Simulation summary

Ni4FePt (Pmmm) was studied in GGA-PBEsol, where its N(E) within ~0.2 eV of EF equals 0.993 states/eV per atom, its spin polarisation near the Fermi level equals -57.21 % and its maximum local spin moment equals 2.749 μB.
Within r²SCAN, Cr2N (P42/mnm) is found to have a N(E) within ~0.2 eV of EF of 1.114 states/eV per atom and a structural energy difference relative to the P-31m form of 72.69 meV per atom.
Within LDA, AuRhFe (P4/nmm) is found to have a N(E) within ~0.2 eV of EF of 1.057 states/eV per atom, a spin polarisation near the Fermi level of -8.94 %, a maximum local spin moment of 2.566 μB, a magnetocrystalline anisotropy energy (positive for an easy axis) of 0.146 meV per atom, a MCA energy density (+ easy axis, − easy plane) of 1.665 MJ/m³ and a μ_orb of the most magnetic element of 0.075 μB.
V2Ti3C3N2 (I4/mmm) (in the Hf3V2C3N2 lattice) was studied in GGA-PBEsol, where its N(E) within ~0.2 eV of EF equals 0.540 states/eV per atom.